DFT (PBEsol) run on TiMo6 [No. 69] finished: electronic DOS in a window of about ±0.2 eV centered on the Fermi energy = 0.707 states/eV per atom, modulus of rigidity (Hill average) = 105.0 GPa, VRH Young's modulus = 276.3 GPa, polycrystalline Poisson's ratio ν (Hill average) = 0.316, polycrystalline longitudinal sound velocity = 6.359 km/s, isotropic aggregate V_S = 3.300 km/s
DFT (PBEsol) run on W6InSn [Pm-3], on the lattice of Nb6InSn finished: electronic DOS in a window of about ±0.2 eV centered on the Fermi energy = 0.610 states/eV per atom
DFT-LDA run on IrRu [No. 164] finished: electronic DOS in a window of about ±0.2 eV centered on the Fermi energy = 0.940 states/eV per atom
OFR2 run on Ag2Sn5 [No. 12] finished: electronic DOS in a window of about ±0.2 eV centered on the Fermi energy = 0.432 states/eV per atom
r2SCAN meta-GGA run on YPd2Zn [No. 166] finished: electronic DOS in a window of about ±0.2 eV centered on the Fermi energy = 0.456 states/eV per atom, average Fermi velocity = 6.296 10⁵ m/s, E − E(Pmma) = -69.76 meV/atom
r2SCAN meta-GGA run on Zr2CoAs2 [No. 194] finished: electronic DOS in a window of about ±0.2 eV centered on the Fermi energy = 0.260 states/eV per atom, modulus of rigidity (Hill average) = 75.89 GPa, VRH Young's modulus = 193.5 GPa, c11 = 254.1 GPa, c12 = 112.7 GPa, c13 = 102.5 GPa
SCAN run on TaC [P-62m] finished: electronic DOS in a window of about ±0.2 eV centered on the Fermi energy = 0.598 states/eV per atom
M06-SX run on TiPdCuIn [No. 216] finished: electronic DOS in a window of about ±0.2 eV centered on the Fermi energy = 0.280 states/eV per atom, average Fermi velocity = 5.098 10⁵ m/s
DFT-LDA run on HfZrSnTe6 [P3m1], +1.6% biaxial strain in the (11-20) plane finished: electronic DOS in a window of about ±0.2 eV centered on the Fermi energy = 0.293 states/eV per atom
r2SCAN meta-GGA run on W2MoCo [No. 166] finished: electronic DOS in a window of about ±0.2 eV centered on the Fermi energy = 0.738 states/eV per atom, average Fermi velocity = 4.946 10⁵ m/s, DOS spin polarization near E_F = 1.27 %, largest single-site spin moment (m_max) = 1.651 μ_B
DFT (PBEsol) run on copper indium diselenide [No. 166] finished: electronic DOS in a window of about ±0.2 eV centered on the Fermi energy = 0.506 states/eV per atom, average Fermi velocity = 4.910 10⁵ m/s
r2SCAN meta-GGA run on BaPbAu2As2 [P-3m1] finished: electronic DOS in a window of about ±0.2 eV centered on the Fermi energy = 0.138 states/eV per atom
r²SCAN+rVV10 run on Ti3CoPd2Ge3 [No. 38] finished: electronic DOS in a window of about ±0.2 eV centered on the Fermi energy = 0.760 states/eV per atom
PBEsol+SOC run on Pt6GaGe [No. 121], (001) in-plane biaxial strain of +0.8% finished: electronic DOS in a window of about ±0.2 eV centered on the Fermi energy = 0.563 states/eV per atom
LDA (VWN) run on gamma-titanium aluminide [No. 123], uniaxial [001] strain of +1%, laterally clamped finished: electronic DOS in a window of about ±0.2 eV centered on the Fermi energy = 0.945 states/eV per atom, average Fermi velocity = 3.585 10⁵ m/s
DFT-LDA run on Y2N3 [P-3m1] finished: electronic DOS in a window of about ±0.2 eV centered on the Fermi energy = 1.215 states/eV per atom
r2SCAN meta-GGA run on CrP2Se6 [R3] finished: electronic DOS in a window of about ±0.2 eV centered on the Fermi energy = 0.476 states/eV per atom, DOS spin polarization near E_F = 88.55 %, largest single-site spin moment (m_max) = 2.944 μ_B
LDA (VWN) run on orthorhombic nickel germanide, (001) in-plane biaxial strain of +2% finished: electronic DOS in a window of about ±0.2 eV centered on the Fermi energy = 0.287 states/eV per atom
WC run on CsCl-type CoFe finished: electronic DOS in a window of about ±0.2 eV centered on the Fermi energy = 0.818 states/eV per atom, average Fermi velocity = 3.677 10⁵ m/s, DOS spin polarization near E_F = -61.60 %, largest single-site spin moment (m_max) = 2.736 μ_B [experiment: ordered moment 2.9 μB (for Fe)]
HSE06 hybrid DFT run on PtTi4Al5 [P4/m], +2.4% uniaxial strain along [001], other dimensions held finished: electronic DOS in a window of about ±0.2 eV centered on the Fermi energy = 0.358 states/eV per atom
LDA+SOC run on TiAuAl [P63/mmc], +1.5% biaxial strain in the (10-10) plane, other dimensions held finished: electronic DOS in a window of about ±0.2 eV centered on the Fermi energy = 0.980 states/eV per atom
r2SCAN meta-GGA run on MoPd4Ag [Pmmm], +2.4% biaxial strain in the (010) plane finished: electronic DOS in a window of about ±0.2 eV centered on the Fermi energy = 0.549 states/eV per atom, elastic strain energy = 10.73 meV/atom, average in-plane normal stress (+ tensile, − compressive) = 4.385 GPa
optB88-vdW run on NbWS4 [No. 160] finished: electronic DOS in a window of about ±0.2 eV centered on the Fermi energy = 0.456 states/eV per atom
OFR2 run on In4Bi2SeS [No. 119] finished: electronic DOS in a window of about ±0.2 eV centered on the Fermi energy = 0.304 states/eV per atom